At the r2SCAN level, CoIr2 (space group Immm) shows a calculated band gap of 0.0 eV. At the r2SCAN level, Mg7Au (space group Fm-3m) shows a calculated band gap of 0.0 eV.